Task: estimate the PET-OMAD-S (machine-learned potential) result for Sc_Ti in TiRu₂Ni₂Al₃ intermetallic (space group Cm, monoclinic) (1 out of 4).
Answer: substitutional energy 0.24 eV